DFT results

Calculations on hafnium-site germanium (GeHf) in ordered Hf0.5Zr0.5O2 (space group Pc, monoclinic) (net spin 0 μB at charge 0 and 1 μB at charge -1) with HSE06 hybrid DFT (remark: one charge is never the lowest (negative U); such energies were too low in their lab check) yield a vertical photoionization energy for electron emission from charge state -1 of 3.28 eV.
With r2SCAN meta-GGA, we obtain for a pair made of a hydrogen interstitial defect and a silicon-on-nitrogen antisite (H_i–Si_N) in beta-Si3N4 (on the N site with 3 Si neighbours at a mean 1.74 Å, net spin 0 μB at charge 0 and 1 μB at charge -1) (remark: one charge is never the lowest (negative U); such energies were too low in their lab check) a vertical photoionization energy for electron emission from charge state -1 of 2.47 eV and a vertical photoluminescence energy for hole capture at charge -1 of 2.51 eV.
With r2SCAN meta-GGA, we obtain for a pair made of a nitrogen interstitial defect and a substitutional germanium impurity (N_i–Ge_Si) in Si (net spin 1 μB at charge 0 and 0 μB at charge -1, in a metastable form at charge -1) (remark: one charge would lose its carrier to a band; such energies were too low in their lab check) a vertical photoionization energy for electron emission from charge state -1 of 0.16 eV and a vertical photoluminescence energy for hole capture at charge -1 of 0.62 eV.
With HISS, we obtain for titanium-site copper (CuTi) in rutile TiO2 (net spin 4 μB at charge +1 and 3 μB at charge 0) (remark: the same atoms are lower as another defect; depends on the cell's size; the host also self-traps holes; such values missed their lab check) a vertical photoionisation energy for hole release from charge state +1 of 2.17 eV.
Calculations on a pair made of hafnium-site zirconium and hafnium-site lanthanum (ZrHf–LaHf) in monoclinic HfO2 (net spin 1 μB at charge 0 and 0 μB at charge -1) with HSE06 hybrid DFT (remark: the host also self-traps holes; such energies were too low in their lab check) yield a vertical photoionisation energy for hole release from charge state 0 of 2.31 eV.
With r2SCAN meta-GGA, we obtain for a pair made of an indium vacancy and oxygen-site fluorine (VIn–FO) in bixbyite In2O3 (space group Ia-3, cubic) (on the In site with 6 O neighbours at a mean 2.19 Å, net spin 1 μB at charge +1 and 0 μB at charge 0) (remark: one charge is never the lowest (negative U); a lower electronic state was found; such energies were too low in their lab check) a vertical photoionization energy for electron emission from charge state 0 of 1.60 eV.
Calculations on magnesium-site platinum (PtMg) in MgO (net spin 1 μB at charge -1 and 0 μB at charge -2) with r2SCAN meta-GGA (remark: such energies were too low in their lab check) yield a vertical photoionization energy for electron emission from charge state -2 of 3.26 eV and a vertical photoluminescence energy for hole capture at charge -2 of 2.43 eV.
With HISS, we obtain for Cr on La's site in hexagonal La2O3 (space group P-3m1) (net spin 1 μB at charge +2 and 2 μB at charge +1) (remark: the host also self-traps holes; such values missed their lab check) a vertical photoionisation energy for hole release from charge state +2 of 2.78 eV.
Calculations on a hydrogen interstitial defect (H_i) in 2H-WSe2 (net spin 0 μB at charge +1 and 1 μB at charge 0) with HSE06 hybrid DFT (remark: such energies were too low in their lab check) yield a vertical photoionization energy for electron emission from charge state 0 of 0.66 eV and a vertical photoluminescence energy for hole capture at charge 0 of 0.78 eV.